Simulation summary

Q: What does DFT-r2SCAN give for VCo intermetallic (Pm-3m)?
A: The volumetric mass density is 7.568 g/cm³, the average nearest-neighbour interatomic distance is 2.502 Å, the cell parameter a is 2.889 Å and the mean distance between the cobalt site and the 8 closest atoms is 2.502 Å.

Q: What does DFT-r2SCAN give for the cesium beryllium phosphide CsBeP (P6₃/mmc)?
A: The volumetric mass density is 3.925 g/cm³, the average nearest-neighbour interatomic distance is 2.680 Å, the cell parameter a is 3.785 Å, the cell length c is 11.79 Å and the mean distance between the cesium site and the 18 closest atoms is 3.708 Å.

Task: estimate the DFT-r2SCAN result for the cesium potassium sodium hydride CsK₃NaH₅ (Cm).
Answer: volumetric mass density 2.004 g/cm³, average nearest-neighbour interatomic distance 2.654 Å, cell parameter a 13.32 Å, b-axis lattice constant 3.913 Å, cell length c 10.01 Å and β (conventional cell) 118.0 °

Task: estimate the DFT-HSE06 result for ZnMoO4 (C2/c).
Answer: volumetric mass density 5.315 g/cm³, average nearest-neighbour interatomic distance 1.814 Å, cell parameter a 10.87 Å, b-axis lattice constant 5.996 Å, cell length c 4.814 Å and β (conventional cell) 116.2 °
As measured, ZnMoO4 (P-1) has a density of 4.34 g/cm³.

Q: What does DFT-PBEsol give for the calcium aluminum arsenide CaAlAs (I4/mmm)?
A: The volumetric mass density is 3.767 g/cm³, the average nearest-neighbour interatomic distance is 2.865 Å, the cell parameter a is 4.151 Å, the cell length c is 14.53 Å and the mean distance between the aluminum site and the 8 closest atoms is 2.872 Å.

Q: What does DFT-r2SCAN give for CsCa₄P₂As (P4/mmm)?
A: The volumetric mass density is 2.542 g/cm³, the average nearest-neighbour interatomic distance is 3.024 Å, the cell parameter a is 5.011 Å, the cell length c is 11.19 Å and the mean distance between the calcium site and the 8 closest atoms is 3.241 Å.

Task: estimate the DFT-r2SCAN result for Heusler ScCo₂Sn (under biaxial strain of +1.5% in the (001) plane).
Answer: volumetric mass density 7.781 g/cm³, average nearest-neighbour interatomic distance 2.693 Å, minimum distance from Sc to its nearest neighbors 2.693 Å, longest Sc–X distance (X = first-shell neighbor) 2.693 Å and relative change in the (001) interplanar spacing -1.105 %

Q: What does DFT-r2SCAN give for Ga3AlBAs5 (R3m)?
A: The volumetric mass density is 4.911 g/cm³, the average nearest-neighbour interatomic distance is 2.339 Å, the cell parameter a is 3.895 Å, the cell length c is 48.00 Å and the first-shell ⟨d⟩ at the As site is 2.387 Å.